Calculated properties

| crystal | space group | case | method | surface energy [J/m²] |
|---|---|---|---|---|
| (100) tetragonal Mg5RhPd5Pb surface | I-4m2 | - | r2SCAN | 1.17 |
| PtGaSi | R-3m | (0001) surface | r2SCAN | 1.01 |
| (0001) rhombohedral Sc2MgN surface | R-3m | - | r2SCAN | 1.03 |
| La31IrO48 | R-3 | (01-12) surface | r2SCAN | 0.91 |